Calculated properties

When EuO$_{6}$SrTi$_{2}$ (space group I$\bar{4}$2m, No. 121) (ε$_{biax}$ = -1.5% in the (001) plane) is calculated with DFT (PBEsol), the DOS within ~0.2 eV of E$_{F}$ is 1.029 states/eV per atom, the spin polarization near the Fermi level is 86.47 %, the largest local spin magnetic moment μ$_{spin}$ is 6.420 Bohr magnetons, the energy difference ΔE with respect to the unstrained lattice is 5.787 meV atom⁻¹ and the average in-plane stress (σ$_{xx}$ + σ$_{yy}$)/2 (tensile > 0) is -5.098 GPa. We ran PET-OMat-S (machine-learned potential) on Al$_{4}$Co$_{2}$CuRu (space group I4/mmm, No. 139) and found that its C$_{44}$ is 122.1 GPa, its ν$_{VRH}$ is 0.273, its longitudinal wave velocity of the polycrystalline aggregate is 6.601 km/s, its S-wave velocity of the polycrystalline material is 3.689 km/s and its Debye temperature (elastic) is 526.9 K. When Cu$_{6}$Ni (space group C2/m, No. 12) is calculated with EAM (force field), the frequency of the lowest Γ-point optical mode (negative values denote imaginary frequencies) is 106.2 1/cm. When Au$_{4}$In$_{2}$Sr (space group I4/mmm, No. 139) is calculated with PET-MAD-S 1.6 (machine-learned potential), the heat of formation is -0.48 eV per atom.